First-principles data

We ran DFT (r2SCAN) on the SrCuF₄(101) surface (space group I4/mcm, #140) (F-terminated, with Sr beneath and, on the other side, F-terminated, with Cu beneath) and found that its mean surface energy γ is 0.66 J m⁻², its offset of occupied surface levels above the VB edge is 0.13 eV, its energy of the lowest unoccupied surface state below the CBM is 0.32 eV and its mean direction-averaged surface stress (tensile positive) is 0.2 N/m.
When the Sr₂ScCrAsO₃(001) surface (space group P4/nmm, #129) (O-terminated, with Sr beneath) is calculated with DFT (r2SCAN), the outward relaxation of surface O atoms relative to the slab center is -0.01 Å.
We ran DFT (r2SCAN) on the Sr₂Pd(101) surface (space group Pnma, #62) (Sr-terminated, with SrPd beneath) and found that its WF is 2.45 eV.
We ran DD-RSH-CAM on a vacancy on the F sublattice in SrYF₅ (space group C2/c, #15) (8f (0.24, 0.46, 0.6)) (remark: further charges may be stable) and found that its trap level E_t − E_v (0/+) is 10.38 eV, its trap depth E_c − E_t (0/+) is 2.80 eV, its trap level E_t − E_v (-/0) is 11.07 eV and its trap depth E_c − E_t (-/0) is 2.11 eV.